DFT results

Tc$_{2}$N [P6$_{3}$/mmc] | r2SCAN | density 10.43 g/cm^3 | E$_{hull}$ (compound itself excluded from the hull) -27 meV per atom | energy of cohesion 5.98 eV/atom | density of states at the Fermi energy 0.46 per eV per atom
CaAs$_{2}$O$_{6}$ [P-31m] | PBEsol | density 4.58 g/cm^3